yttrium tungsten nitride (YWN₃) (Pmc2₁), (010) facet, 11.8 Å film by hybrid DFT (HSE06) → calculated smallest valence-to-conduction band gap at the same k-point 2.611 eV